Simulation summary

direct dissociation of CO* to adsorbed C and adsorbed O over Ru(10-11); harmonic transition-state theory on rev-vdW-DF2 (remark: this method missed its lab check on barriers); log10(k_1/s⁻¹), forward step, T = 200 °C: -3.3; log10(k_1/s⁻¹), forward step, T = 300 °C: -0.5; log10(k_1/s⁻¹), forward step, T = 400 °C: 1.4; lg(k_rev/s⁻¹) at 300 °C, site-normalised, unit coverages: -6.7; log10 of the fraction of gas-phase collisions with the surface that lead to reaction at 300 °C: 0.0
otherwise H-passivated GaN(0001) slab in which one Al replaces the nearest like top-layer atom not bonded to the reactive site, reaction NH2* + H* → NH3(g) (recombinative desorption) at two neighbouring top atoms (Ga-NH2 and Ga-H), H on three top atoms in four, 1.05 nm² cell; rev-vdW-DF2//r2SCAN+rVV10 (remark: not checked against measurements; the surface rearranged as it relaxed); reaction energy to the separated products: 2.64 eV; energy of reaction to the adsorbed products (desorption not included): 0.89 eV; desorption energy of the gas-phase product: 1.75 eV
bare Mo(110) versus amorphous Si3N4 with 4.3 NH2 and 4.3 NH per nm², initial uptake of bis(ethylbenzene)molybdenum after the inhibitor aniline (100 Pa; a layer with a one-molecule gap in each cell wherever it stays), precursor at 10 Pa; transition-state theory on optB88-vdW//r2SCAN+rVV10 (no better than guessing on published processes) (remark: r2SCAN+rVV10 missed its lab check on sticking probabilities; first steps on ideal surfaces, not a film's selectivity; one patch of a glass that a learned potential made; the slab has a lower form; this approach missed its lab check on selectivity; uptake on Mo(110) may be too high; uptake on Si3N4 is rough); log10 uptake rate on Mo(110) minus log10 uptake rate on Si3N4 at 150 °C: 14.7; log10 uptake rate on Mo(110) minus log10 uptake rate on Si3N4 at 250 °C: 13.2; log10 uptake rate on Mo(110) minus log10 uptake rate on Si3N4 at 350 °C: 12.2
bare NiAl(110), surface Ni atom (bonded to H, 6 Al and 4 Ni, and to B of the adsorbate; 0.1 Å below the adsorbate-free surface's top heavy atom) beside reacted B2H6 (split into B2H5 (on Al and Ni) and H (on Ni)), coverage 1.08 per nm²; RPBE ΔSCF on r2SCAN+rVV10 geometries (remark: its lab check passed, but had no case like this; other products may be lower); Ni 2p3/2 BE (vs. E_F, one-point calibration to experiment): 852.91 eV; Ni 2p3/2 BE shift from the substrate signal: 0.03 eV
amorphous SiO2 with 4.1 OH per nm², reaction O-H* + (O)2Sn(NMe2)2* → (O)3Sn(NMe2)* + HNMe2 (later ligand exchange; following O-H* + Sn(NMe2)4 → O-Sn(NMe2)3* + HNMe2 and then O-H* + O-Sn(NMe2)3* → (O)2Sn(NMe2)2* + HNMe2; the grafted Sn is bonded to two O of the surface), 1.45 nm² cell; RPBE//r2SCAN+rVV10 (remark: r2SCAN+rVV10 missed its lab check on barriers; may be largely strain; one patch of a glass that a learned potential made); activation barrier: 0.81 eV; reverse barrier height with respect to the products in their adsorbed state: 1.10 eV; maximum uphill energy along the full pathway through desorption, from any state to any later one: 0.81 eV
MgO (magnesium oxide), H-H pair (H_i–H_i), charge -1, spin 1/2, about D2h symmetry, nucleus: O with 6 Mg at 2.05 to 2.19 Å and 1 H at 2.21 Å, 2.21 Å from the atom with the most spin, mean of 4 alike; hybrid DFT (HSE06) (remark: this charge is never the stable one); smallest-magnitude principal value of the ¹⁷O hyperfine tensor: -45.3 MHz; ¹⁷O HFC principal value A_ii (second largest in magnitude): -45.3 MHz; largest-magnitude principal value of the ¹⁷O hyperfine tensor: -67.9 MHz; core-polarization contribution to the ¹⁷O isotropic hyperfine coupling constant: 5.41 MHz
SiHF* → SiF* + H* on the Si-terminated TaSi2(10-12) surface; optB88-vdW//rev-vdW-DF2 (remark: the same calculation in rev-vdW-DF2 missed its lab check; the surface itself rearranges); activation energy from the adsorbed reactant: 0.22 eV
p(2×2) asymmetric-dimer reconstruction of clean Si(100), C atom (bonded to 3 H and C) of intact adsorbed HNEtMe, coverage 0.85 per nm²; PBEsol ΔSCF on r2SCAN+rVV10 geometries; C 1s BE (vs. E_vac of the adsorbate-free surface, one-point calibration to experiment): 290.54 eV